Calculations on Mg-doped rocksalt Al₀.₆₇Sc₀.₃₃N with 6.25% cation substitution and charge-compensating vacancies on 2.08% of the nitrogen sites (unstressed, disorder represented by a single Al₂₉Sc₁₆Mg₃N₄₇ quasirandom cell) with r²SCAN+rVV10 (remark: this method missed its lab check) yield an energy relative to the wurtzite phase of 56.2 meV per formula unit. Calculations on a two-atom system of uncharged Se and Xe in free space (lowest electronic state found, interaction energy divided by the bare nuclear Coulomb repulsion) with scalar-relativistic r²SCAN (remark: not checked against measurements) yield a screening function (0.7 Å apart) of 0.0241, a screening function (0.8 Å apart) of 0.0168, a screening function (0.9 Å apart) of 0.0118, a screening function (1 Å apart) of 0.00854, a screening function (1.1 Å apart) of 0.00632 and a screening function (1.2 Å apart) of 0.00472.